Simulation summary

* Ga1 La2 O6 Sc1 in P21/c: DFT (r2SCAN) G 85 GPa, E 219 GPa
* Cu7 Ga3 La2 in P2/m, (100) surface: DFT (r2SCAN) vacuum work function 3.79 eV
* Cu4 Ge1 in I4/m: OFR2 ΔE_f 0.01 eV/atom
* Wadsley–Roth Nb9VO25, point defect Ru_V: r²SCAN, against HSE06's band edges depth of the donor charge transition level from the CBM 1.11 eV, acceptor level above the VBM 2.40 eV